Calculated properties

- W<sub>3</sub>Mo<sub>2</sub> (Fmmm), (010) facet, 6.7-Å-thick slab: DFT-LDA theoretical energy gap 0.0 eV
- Sc<sub>5</sub>InO<sub>9</sub> (Cm): r2SCAN meta-GGA theoretical energy gap 3.9 eV
- Y<sub>3</sub>C<sub>2</sub>Br (P-3m1), (11-20) facet, 7.2-Å-thick slab: HSE06 hybrid DFT theoretical energy gap 1.0 eV
- CaH<sub>4</sub>CdO<sub>4</sub> (P2/m): HSE06@PBE theoretical energy gap 4.3 eV